First-principles data

At the r2SCAN level, the rubidium silver iodide RbAgI$_{2}$ [I-4m2] shows a formation energy of -1.13 eV per atom.

At the PET-OMAD-S (machine-learned potential) level, ScNb8 [I4/mmm] shows a formation energy of 0.06 eV per atom.